| Compound | Case | Method | Remark | Result |
|---|---|---|---|---|
| wurtzite AlN | complex formed by a Ca substitutional on Al and a Ti substitutional on Al, charge +1, spin 1/2, about C1 symmetry, nucleus: Al with 4 N at 1.86 to 1.94 Å, 1.94 Å from the atom with the most spin | HSE06 | - | quadrupole coupling eQVzz/h of ²⁷Al 9.63 MHz; field-gradient asymmetry η 0.29; net spin on the atom (in its Voronoi cell) -0.001 electrons; net s spin on the atom (in its PAW sphere) -0.002 electrons; net p spin on the atom (in its PAW sphere) -0.005 electrons; net d spin on the atom (in its PAW sphere) 0.003 electrons |
| alpha-Al₂O₃ | complex formed by a Ca substitutional on Al and a Ge substitutional on Al, charge +1, spin 1/2, about C1 symmetry, nucleus: Al with 6 O at 1.80 to 2.18 Å, 2.18 Å from the atom with the most spin | DD-PBE0 on HSE06 geometries | - | quadrupole coupling eQVzz/h of ²⁷Al -6.82 MHz; net spin on the atom (in its Voronoi cell) -0.008 electrons |
| baddeleyite-type HfO₂ | complex formed by an Al substitutional on Hf and a Sc substitutional on Hf, charge -1, spin 1/2, about C1 symmetry, nucleus: Al with 6 O at 1.84 to 2.18 Å, part of the defect, 1.87 Å from the atom with the most spin | DD-PBE0 on HSE06 geometries | this charge is never the stable one | quadrupole coupling eQVzz/h of ²⁷Al -4.34 MHz; net spin on the atom (in its Voronoi cell) -0.005 electrons |
| monoclinic O₂Zr | complex formed by an Al substitutional on Zr and a vacant O site, charge 0, spin 1/2, on the O site with 3 Zr at a mean 2.09 Å, about C1 symmetry, nucleus: Al with 5 O at 1.84 to 2.02 Å, part of the defect, 4.39 Å from the atom with the most spin | r²SCAN on HSE06 geometries | - | quadrupole coupling eQVzz/h of ²⁷Al 8.51 MHz; net spin on the atom (in its Voronoi cell) 0.045 electrons |